1. t-elemental selenium, holes: r2SCAN + spin-orbit coupling (remark: The undoped crystal's own electrons and holes change the coefficient by 10 μV/K or more up to 10¹⁸ per cm³ at 900 K, and the second set's often at heavier doping and lower temperature too. Those values hang on the gap, and on giving electrons and holes the same relaxation time. r2SCAN usually makes a gap too narrow. HSE06 gives these bands a gap of 1.54 eV) Seebeck coefficient at 900 K (doping 1e+18 per cm³) 648 μV/K, Seebeck coefficient at 900 K (doping 1e+19 per cm³) 527 μV/K, Seebeck coefficient at 900 K (doping 1e+20 per cm³) 329 μV/K, Seebeck coefficient at 900 K (doping 1e+21 per cm³) 134 μV/K
2. HfPbS₃ (Pnma), at 600 K: r2SCAN+rVV10 frequency below which heat is carried in 100 nm grains (50%) 46 cm-1, frequency below which heat is carried in 100 nm grains (90%) 128 cm-1